At the rev-vdW-DF2 level, adsorbed NH3 on Mo(321) with preadsorbed (CH3)3CN at 3.0 per nm² (slab cell with a surface area of 1.67 nm²) (remark: this method missed its lab check on clean surfaces; the layer rearranges into a lower form than its reference; the search may have missed a lower arrangement of the layer; the clean surface's cell may differ in width) shows an E_ads − E_ads(clean surface), positive if weaker of 0.19 eV.
At the optB88-vdW//rev-vdW-DF2 level, Si2Cl6 on Si-terminated tetragonal MoSi2(112) with 1.8 C6H6 nm⁻² preadsorbed (slab cell with a surface area of 1.65 nm²) (remark: the same calculation in rev-vdW-DF2 missed its lab check on clean surfaces; the clean surface's cell may differ in width) shows an E_ads − E_ads(clean surface), positive if weaker of -0.24 eV.
At the r2SCAN+rVV10//rev-vdW-DF2 level, SiH2Cl on Me-amd-precovered Co/Si-terminated CoSi(100) (3.2 Me-amd/nm²) (1.56 nm² cell, Me-amd: N,N'-dimethylacetamidinate) (remark: the same calculation in rev-vdW-DF2 missed its lab check on clean surfaces; the layer has a lower arrangement that the search missed; the slab's lower magnetic state isn't used; the clean surface's cell may differ in width) shows an E_ads − E_ads(clean surface), positive if weaker of 0.83 eV.
According to optB88-vdW//rev-vdW-DF2, CH3CHOH adsorbed on Ru(0001) precovered with 9.8 CO per nm² (1.02 nm² cell) (remark: the same calculation in rev-vdW-DF2 missed its lab check on clean surfaces; includes a transfer of charge that depends on the cell, and is probably overstated; it binds differently on the clean surface) has an E_ads − E_ads(clean surface), positive if weaker of 0.00 eV.
According to rev-vdW-DF2, CH3CH2OH on Ir(111) at an initial Cp coverage of 1.9 nm⁻² (slab cell with a surface area of 1.61 nm²) (remark: this method missed its lab check on clean surfaces; the layer has a lower arrangement that the search missed; the clean surface's cell may differ in width; it binds differently on the clean surface) has an E_ads − E_ads(clean surface), positive if weaker of 0.11 eV.
At the RPBE//rev-vdW-DF2 level, CH2 adsorbed on Rh(111) precovered with 1.3 hfac per nm² (1.57 nm² cell, hfac: hexafluoroacetylacetonate) (remark: the same calculation in rev-vdW-DF2 missed its lab check on clean surfaces; the clean surface's cell may differ in width) shows an E_ads − E_ads(clean surface), positive if weaker of 0.03 eV.
At the r2SCAN+rVV10//rev-vdW-DF2 level, Co(iPr-dad)2 adsorbed on Si-terminated CoSi2(111) precovered with 16.1 Si per nm² (1.49 nm² cell, iPr-dad: 1,4-diisopropyl-1,4-diazabutadiene) (remark: the same calculation in rev-vdW-DF2 missed its lab check on clean surfaces; it binds differently on the clean surface) shows an E_ads − E_ads(clean surface), positive if weaker of -0.22 eV.